DFT results

[HSE] SrCaMg4Al4N8 (space group P1): average bond length from Sr to its 6 closest atoms = 2.738 Å
[r²SCAN] Ba3SrSeTe3 (space group Amm2, no. 38): average bond length from Sr to its 6 closest atoms = 3.384 Å